Calculations on FeY₂Si₂ [C2/m] with r2SCAN yield a bulk resistivity times mean free path along the axis where the product is largest of 75.5 ×10⁻¹⁶ Ω m².

With r2SCAN, we obtain for ZnRhCa₄ [C2/c] a bulk resistivity times mean free path along the axis where the product is largest of 35.2 ×10⁻¹⁶ Ω m².

Calculations on Zn₃Cu₂Ca₃ [Cmcm] with r2SCAN yield a bulk resistivity times mean free path along the axis where the product is largest of 33.0 ×10⁻¹⁶ Ω m².

With r2SCAN, we obtain for Ag₂SbTeS₄ [C2/c] a bulk resistivity times mean free path along the axis where the product is largest of 42.9 ×10⁻¹⁶ Ω m².